formula	case	functional	remark	result
a shorted capacitor of polar (Pca21) HfO2 (111) between Ru(0001) electrodes	6 cation planes thick, hcp Ru strained to fit the film, abrupt single-domain model, polarization counted from cubic fluorite, polarized from bottom to top, with one O vacancy just above cation plane 4 from the bottom (by its place in the cubic fluorite), on a site that is threefold in the bulk, one per 45 Å², neutral cell	r2SCAN+rVV10	not checked against measurements; the defect may be spread over several sites	relaxed vacancy–O nearest-neighbor distance 1.72 Å; relaxed vacancy–Hf nearest-neighbor distance 2.07 Å
the reactant complex of the gas-phase abstraction Rh(EtCp)(CO)2 + H → Rh(cyclo[C(CH2CH2)CHCHCHCH])(CO)2 + H2	doublet	PW6B95-D3(BJ)//ωB97X-D3(BJ)	not checked against measurements	H − H(separated reactants) at 298 K -104.6 kJ mol⁻¹